{"formula": "YLu₂S₄", "sg": "Cmmm, orthorhombic", "case": "wavelength: 633, thickness: 10", "xc": "GGA-PBEsol", "average C_abs/V of a small sphere in water (λ = 400–700 nm) [μm² per μm³]": 4.4, "average C_abs/V of a small sphere in water (λ = 700–1350 nm) [μm² per μm³]": 23.3, "⟨ε_2^inter⟩ (λ = 800–2500 nm)": 0.1}
{"formula": "antiperovskite AlY₃C", "xc": "r2SCAN+rVV10", "average C_abs/V of a small sphere in water (λ = 400–700 nm) [μm² per μm³]": 11.8}
{"formula": "beta-silver telluride", "xc": "r²SCAN", "average C_abs/V of a small sphere in water (λ = 400–700 nm) [μm² per μm³]": 8.6}
{"formula": "Al₂Pt₂Mg", "sg": "P3̄m1, trigonal", "case": "wavelength: 633, thickness: 10", "xc": "GGA-PBEsol", "average C_abs/V of a small sphere in water (λ = 400–700 nm) [μm² per μm³]": 18.7, "average C_abs/V of a small sphere in water (λ = 700–1350 nm) [μm² per μm³]": 7.0, "⟨ε_2^inter⟩ (λ = 800–2500 nm)": 14.6}
{"formula": "Cu₁₆Si₁₁O₂₄", "sg": "P4̄, tetragonal", "case": "wavelength: 633, thickness: 10", "xc": "r²SCAN", "average C_abs/V of a small sphere in water (λ = 400–700 nm) [μm² per μm³]": 31.3, "average C_abs/V of a small sphere in water (λ = 700–1350 nm) [μm² per μm³]": 15.1, "⟨ε_2^inter⟩ (λ = 800–2500 nm)": 5.7}
{"formula": "YRu2As2", "sg": "I4/mmm", "case": "wavelength: 633, thickness: 10", "xc": "GGA-PBEsol", "average C_abs/V of a small sphere in water (λ = 400–700 nm) [μm² per μm³]": 14.7, "average C_abs/V of a small sphere in water (λ = 700–1350 nm) [μm² per μm³]": 5.7, "⟨ε_2^inter⟩ (λ = 800–2500 nm)": 23.7}
{"formula": "HfNb2C3", "sg": "P-3m1", "case": "wavelength: 633, thickness: 10", "xc": "GGA-PBEsol", "average C_abs/V of a small sphere in water (λ = 400–700 nm) [μm² per μm³]": 13.5, "average C_abs/V of a small sphere in water (λ = 700–1350 nm) [μm² per μm³]": 9.0, "⟨ε_2^inter⟩ (λ = 800–2500 nm)": 28.2}
{"formula": "NiFeP₂", "sg": "P2₁/m, monoclinic", "case": "wavelength: 633, thickness: 10", "xc": "GGA-PBEsol", "average C_abs/V of a small sphere in water (λ = 400–700 nm) [μm² per μm³]": 11.7, "average C_abs/V of a small sphere in water (λ = 700–1350 nm) [μm² per μm³]": 5.3, "⟨ε_2^inter⟩ (λ = 800–2500 nm)": 24.8}
{"formula": "Ru₂Y₅Ge", "sg": "I4/mcm, tetragonal", "case": "wavelength: 633, thickness: 10", "xc": "GGA-PBEsol", "average C_abs/V of a small sphere in water (λ = 400–700 nm) [μm² per μm³]": 14.3, "average C_abs/V of a small sphere in water (λ = 700–1350 nm) [μm² per μm³]": 4.3, "⟨ε_2^inter⟩ (λ = 800–2500 nm)": 41.4}
{"formula": "Ba2Ru2Ge", "sg": "Immm", "case": "wavelength: 633, thickness: 10", "xc": "GGA-PBEsol", "average C_abs/V of a small sphere in water (λ = 400–700 nm) [μm² per μm³]": 15.2, "average C_abs/V of a small sphere in water (λ = 700–1350 nm) [μm² per μm³]": 4.3, "⟨ε_2^inter⟩ (λ = 800–2500 nm)": 35.1}
{"formula": "Ni₂KAs₂", "sg": "I4/mmm, tetragonal", "case": "wavelength: 633, thickness: 10", "xc": "GGA-PBEsol", "average C_abs/V of a small sphere in water (λ = 400–700 nm) [μm² per μm³]": 26.4, "average C_abs/V of a small sphere in water (λ = 700–1350 nm) [μm² per μm³]": 10.7, "⟨ε_2^inter⟩ (λ = 800–2500 nm)": 9.5}
{"formula": "Au2Ga2Sb", "sg": "I4/mmm", "case": "wavelength: 633, thickness: 10", "xc": "GGA-PBEsol", "average C_abs/V of a small sphere in water (λ = 400–700 nm) [μm² per μm³]": 9.6, "average C_abs/V of a small sphere in water (λ = 700–1350 nm) [μm² per μm³]": 2.6, "⟨ε_2^inter⟩ (λ = 800–2500 nm)": 56.2}
{"formula": "In₃₇ZnCdRh₅", "sg": "P4, tetragonal", "case": "wavelength: 633, thickness: 10", "xc": "r²SCAN", "average C_abs/V of a small sphere in water (λ = 400–700 nm) [μm² per μm³]": 10.4, "average C_abs/V of a small sphere in water (λ = 700–1350 nm) [μm² per μm³]": 2.8, "⟨ε_2^inter⟩ (λ = 800–2500 nm)": 71.1}
{"formula": "Au2SbP2", "sg": "C2/m", "xc": "r²SCAN", "average C_abs/V of a small sphere in water (λ = 400–700 nm) [μm² per μm³]": 11.6}
{"formula": "Al₂Pd₂Sr", "sg": "I4/mmm, tetragonal", "case": "wavelength: 633, thickness: 10", "xc": "GGA-PBEsol", "average C_abs/V of a small sphere in water (λ = 400–700 nm) [μm² per μm³]": 40.5, "average C_abs/V of a small sphere in water (λ = 700–1350 nm) [μm² per μm³]": 3.2, "⟨ε_2^inter⟩ (λ = 800–2500 nm)": 33.2}
{"formula": "MoTiP₂", "sg": "P6̄m2, hexagonal", "xc": "r²SCAN", "average C_abs/V of a small sphere in water (λ = 400–700 nm) [μm² per μm³]": 10.4}
{"formula": "Pd₂TeSe₆", "sg": "R3̄, rhombohedral", "case": "wavelength: 633, thickness: 10", "xc": "r²SCAN", "average C_abs/V of a small sphere in water (λ = 400–700 nm) [μm² per μm³]": 11.4, "average C_abs/V of a small sphere in water (λ = 700–1350 nm) [μm² per μm³]": 2.5, "⟨ε_2^inter⟩ (λ = 800–2500 nm)": 74.9}
{"formula": "RbCd4As3", "sg": "R-3m", "xc": "r2SCAN+rVV10", "average C_abs/V of a small sphere in water (λ = 400–700 nm) [μm² per μm³]": 7.6}
{"formula": "Ga₄In₃₃Zn₂Rh₅", "sg": "P4, tetragonal", "case": "wavelength: 633, thickness: 10", "xc": "r²SCAN", "average C_abs/V of a small sphere in water (λ = 400–700 nm) [μm² per μm³]": 10.3, "average C_abs/V of a small sphere in water (λ = 700–1350 nm) [μm² per μm³]": 2.7, "⟨ε_2^inter⟩ (λ = 800–2500 nm)": 76.7}
{"formula": "half-Heusler SnPtMg", "case": "wavelength: 633, thickness: 10", "xc": "GGA-PBEsol", "average C_abs/V of a small sphere in water (λ = 400–700 nm) [μm² per μm³]": 35.5, "average C_abs/V of a small sphere in water (λ = 700–1350 nm) [μm² per μm³]": 2.2, "⟨ε_2^inter⟩ (λ = 800–2500 nm)": 22.1}
{"formula": "CdHg₂", "sg": "I4/mmm, tetragonal", "case": "wavelength: 413, thickness: 10", "xc": "r²SCAN", "average C_abs/V of a small sphere in water (λ = 400–700 nm) [μm² per μm³]": 13.3, "average C_abs/V of a small sphere in water (λ = 700–1350 nm) [μm² per μm³]": 2.9, "⟨ε_2^inter⟩ (λ = 800–2500 nm)": 37.7}
{"formula": "NbTiBa₂O₅S", "sg": "P4mm, tetragonal", "case": "wavelength: 633, thickness: 10", "xc": "r²SCAN", "average C_abs/V of a small sphere in water (λ = 400–700 nm) [μm² per μm³]": 2.4, "average C_abs/V of a small sphere in water (λ = 700–1350 nm) [μm² per μm³]": 15.1, "⟨ε_2^inter⟩ (λ = 800–2500 nm)": 5.9}
{"formula": "NiSr₇Ge", "sg": "P6̄m2, hexagonal", "case": "wavelength: 633, thickness: 10", "xc": "GGA-PBEsol", "average C_abs/V of a small sphere in water (λ = 400–700 nm) [μm² per μm³]": 57.2, "average C_abs/V of a small sphere in water (λ = 700–1350 nm) [μm² per μm³]": 8.5, "⟨ε_2^inter⟩ (λ = 800–2500 nm)": 27.5}
{"formula": "CaCuSb", "sg": "P63/mmc", "xc": "r2SCAN+rVV10", "average C_abs/V of a small sphere in water (λ = 400–700 nm) [μm² per μm³]": 12.6}
{"formula": "Ca4ZrPt2Ag2", "sg": "I4/mmm", "case": "wavelength: 633, thickness: 10", "xc": "GGA-PBEsol", "average C_abs/V of a small sphere in water (λ = 400–700 nm) [μm² per μm³]": 37.3, "average C_abs/V of a small sphere in water (λ = 700–1350 nm) [μm² per μm³]": 5.8, "⟨ε_2^inter⟩ (λ = 800–2500 nm)": 35.2}
{"formula": "Sr2Cu2O5", "sg": "Pbam", "xc": "r²SCAN", "average C_abs/V of a small sphere in water (λ = 400–700 nm) [μm² per μm³]": 44.9}